Computed values

α-quartz O2Si (P3_221), O-site S paired with a Li interstitial defect, M_tot = 0 μ_B at q = +1, M_tot = 1 μ_B at q = 0; DFT-r2SCAN (remark: a lower electronic state was found; one charge is never the lowest (negative U); the pair isn't bound at some charges; one vibration describes it poorly; from an extrapolated curve; such barriers missed their lab check, and real ones can be far lower); ΔEb for electron capture, q = +1 (classical, from potential energy curves along the configuration coordinate) 1.05 eV; Marcus barrier for electron capture in charge state +1 0.65 eV; non-radiative hole-capture barrier by Marcus theory, starting from charge state 0 0.25 eV
β-Si3N4(0001) with 6.0 NH2 and 6.0 NH per nm², etch step (*N)2SnF2 + HCl(g) → (*N)SnClF2 + *NH (HCl breaking the Sn-N back bond; once the site has reacted with 1 HF; Sn in place of the reacting Si atom; the site also has a dative bond to *NH2), 1.50 nm² cell; HSE06-D3(BJ)//r2SCAN+rVV10 (remark: not checked against measurements; a proton is already shared or passed in the adsorbed state); adsorption energy ΔE_ads of the unreacted species (more negative = more strongly bound) -1.19 eV
HfO2(-111) (monoclinic, hydroxylated, 2.3 terminal OH nm⁻² + 2.3 bridging OH nm⁻²), surface O atom (bonded to H and Hf, and to Si of the adsorbate; donating an H bond to O; 0.1 Å below the adsorbate-free surface's top heavy atom) beside intact adsorbed SiBr4, at a coverage of 0.76/nm²; r2SCAN+rVV10 (remark: partly dissociated, with a bond stretched by over 18%; at best metastable, as a reacted form is lower); O–H bond length 0.97 Å; O–Hf bond length 2.36 Å; surface–adsorbate O–Si bond length 1.71 Å; H···A contact length of the donated hydrogen bond (A = O) 2.04 Å
pre-reaction complex of the gas-phase protolysis TaBr5 + HN(CH3)2 → Ta(N(CH3)2)Br4 + HBr, spin singlet; ωB97X-D3(BJ); distance between the H and Br atoms that become bonded in the reaction 2.81 Å; Mayer bond order of the H–Br bond formed in the reaction 0.00
GaN, Ga-site Ir, charge +1, spin 1/2, about Cs symmetry, nucleus: Ga with 4 N at 1.93 to 1.99 Å, 3.13 Å from the atom with the most spin, mean of 2 alike; PBEsol on HSE06 geometries; ⁶⁹Ga quadrupolar coupling constant CQ 14.3 MHz; Voronoi spin population of the atom 0.001 electrons
otherwise clean germanium(001)-2×1, strained by −3.0% in-plane, reaction SiH2* → SiH* + H* (decomposition of an adsorbed fragment; the group's H moves to a surface Ge atom that is bonded to its site) bridging neighbouring atoms of two dimers in one row (Ge and Ge), surface cell area 2.41 nm²; r2SCAN+rVV10 (remark: not checked against measurements); E_rxn to the product, at the best site located -0.20 eV
heavily beryllium-doped AlSb (F-43m, 1.1×10²¹ dopant atoms/cm³ on 6.25% of the aluminum sites), neutral dopant repeated periodically, cell clamped at the dopant-free r2SCAN+rVV10 lattice, SO coupling ignored; HSE06 on r2SCAN geometries (remark: this method missed its lab check); Drude effective mass for an equal density of holes in the rigid bands of the undoped host 0.437 m_0; unscreened plasma frequency ħω_p (rigid-band model of the undoped host, same hole density) 1.84 eV
SiH2Cl at Si-terminated MoSi2(112) (tetragonal polymorph) precovered by 1.8 C6H6 per nm², 1.65 nm² surface supercell; optB88-vdW//rev-vdW-DF2 (remark: the same calculation in rev-vdW-DF2 missed its lab check on clean surfaces); reaction energy to form it from the gases SiH4, HCl and H2 -1.64 eV